Simulation summary

Formula & Symmetry & Method & Result \\
\hline
LaPd3PtB & P6/mmm & r2SCAN & CIELAB lightness 79; a* coordinate in CIELAB color space 1; b* value 2; metric chroma C*$_{ab}$ 2 \\
C$_8$H$_{13}$Cl$_2$N$_5$O$_4$Zn & P-1 & r²SCAN+rVV10 & hole mass m$_h$ at 4 degrees from [01−1] 5.0 m0; hole mass m$_h$ at 18 degrees from [011] 9.4 m0 \\
KLiNpCl$_5$ & C2/c & r²SCAN+rVV10 & saturation magnetization 0.20 T \\
PdInTaO6 & P42nm & r2SCAN & band-gap shift per unit pressure 16.6 meV/GPa; computed slope of E$_g$ versus the natural logarithm of volume -3.56 eV; computed change in the smallest direct energy gap per unit volumetric strain -5.63 eV; modulus of hydrostatic compression 214 GPa \\